With r²SCAN, we obtain for SiSn (P63mc) (+2% uniaxial strain along [1-100]) (remark: without LO-TO splitting) a highest Γ-point phonon frequency of 346 1/cm.

With HSE06@PBE, we obtain for AgNb2LiO6 (R32, #155) (+2% uniaxial strain along [0001], other dimensions held) a calculated band gap Eg of 3.30 eV.

With GGA-PBE, we obtain for SnTiBa2O6 (P4/mmm, #123) a volume of 13.9 Å3/atom.

With GGA-PBEsol, we obtain for In4PAs2Sb (Cm, #8) (-1.5% biaxial strain in the (001) plane) a volume of 28.3 Å3/atom.